Computed values

| formula | space group | system | method | QTAIM charge of the La atom with the defect in the 0 charge state [e] |
|---|---|---|---|---|
| InAl3P4 | P-43m | La on In's site, an ordered alloy | DFT-r2SCAN | 1.70 |